DFT results

We ran HSE on NaCuMn₃Se₄ (P4̄3m, cubic) and found that its calculated smallest direct gap is 2.82 eV.
We ran HSE on Rb₂CuS₂ (Immm, orthorhombic) and found that its calculated smallest direct gap is 1.56 eV.